DFT results

| Compound | Space group | Case | Functional | Remark | Result |
|---|---|---|---|---|---|
| orthorhombic InAsSe | No. 62 | - | r²SCAN+rVV10 | - | formation energy -0.41 eV/atom |
| Sr4AlNbO8 | P21/c | Nb on Al's site | r²SCAN with HSE06 band edges | further charges may be stable | unpaired electrons (charge +2) 0.00; unpaired electrons (charge +1) 1 |
| monoclinic NaInW₂O₈ (100) | No. 13 | outermost layer half a plane of Na, subsurface O, from the bulk band edges | r2SCAN meta-GGA | - | electron affinity 1.15 eV |
| triclinic Hf₁₃S₂₄ (100) | No. 2 | outermost layer 3 S, subsurface 3 Hf and 3 S | r2SCAN meta-GGA | - | work function 4.34 eV |
| half-Heusler YPtSb | - | O_Sb center, at the defect's most favorable μ limit | r²SCAN with HSE06 band edges | - | formation energy with Fermi level in mid gap 3.93 eV |
| Sr3Ta6Si4O26 | P-62m | Sr vacancy, in the growth that favours it most | r²SCAN with HSE06 band edges | - | formation energy with Fermi level in mid gap 0.89 eV |
| LaRh₀.₇₃₃Pt₀.₂₆₇ | No. 63 | random alloy | r2SCAN meta-GGA | - | volume 24.1 Å³/atom |
| Sr2Au3Si | Pmm2 | (111) surface, ending in AuSi over 2 Sr and, on the other side, ending in Au over Au and 2 Sr | r2SCAN meta-GGA | - | mean surface energy 0.65 J/m²; mean tensile surface stress averaged over directions 0.6 N/m |
| zinc-blende CdTe | F-43m | As on Te's site next to As on Te's site | HSE06 hybrid DFT | the host may rearrange around As_Te–As_Te(0); a lower state of As_Te–As_Te(+1) may be missing | metastable transition level above valence band (+1/0) 0.59 eV; metastable transition level below conduction band (+1/0) 0.92 eV |
| alpha-SnO | P4/nmm | N on O's site next to a vacancy of O | HSE06 hybrid DFT | - | binding energy (positive if they attract) (Fermi level at the valence band's top) 0.61 eV; binding energy (positive if they attract) (Fermi level at mid-gap) 0.55 eV; binding energy (positive if they attract) (Fermi level at the conduction band's bottom) 0.15 eV; binding energy (positive if they attract) (between neutral defects) 0.58 eV |
| hexagonal Mn₆Ge₂B (11-20) | No. 189 | outermost layer Mn, subsurface 2 Mn | r2SCAN meta-GGA | - | work function 3.81 eV |
| PbFCl-type PrOCl (103) | No. 129 | outermost layer Cl, subsurface PrO, from the bulk band edges | r2SCAN meta-GGA | 4f levels left out | ionization potential 6.51 eV |